| compound | system | functional | remark | potential step (top vacuum minus bottom vacuum) [mV] |
|---|---|---|---|---|
| bilayer of GaSe-type Ga2SSe (Se-Ga-Ga-S from the bottom) on PtSe2 in AbC CaaC stacking | atomic planes listed from the bottom, A/B/C for anions, layers strained to share one in-plane unit cell | rev-vdW-DF2 | not checked against measurements | -165.0 |
| bilayer of GaSe-type GaInTe2 (Te-Ga-In-Te from the bottom) in AbbA AccA stacking | anion positions in capital letters, lowest atomic plane first | rev-vdW-DF2 | not checked against measurements | -130.4 |
| bilayer of HfSSe (S-Hf-Se from the bottom) in AbC CaB stacking | anion positions in capital letters, lowest atomic plane first | HSE06-D3(BJ) on r2SCAN+rVV10 geometries | not checked against measurements | -85.5 |
| bilayer of GaSe-type GaInS2 (S-Ga-In-S from the bottom) on GaSe midway between AbbA BccB and AbbA CaaC stacking | atomic planes listed from the bottom, A/B/C for anions, layers strained to share one in-plane unit cell | rev-vdW-DF2 | not checked against measurements | -335.9 |
| bilayer of GaSe-type Ga2SeTe (Te-Ga-Ga-Se from the bottom) on ZrSe2 in AbC CbbC stacking | atomic planes listed from the bottom, A/B/C for anions, layers strained to share one in-plane unit cell | HSE06-D3(BJ) on r2SCAN+rVV10 geometries | not checked against measurements | -188.0 |